RuO(EtCp) adsorbed on Ru(0001) by rev-vdW-DF2 → net charge of the adsorbed species by Bader analysis -0.47 e, work function change upon adsorption at one adsorbate per 1.02 nm² -1.08 eV, top harmonic vibrational frequency of the adsorbed species 3153 cm⁻¹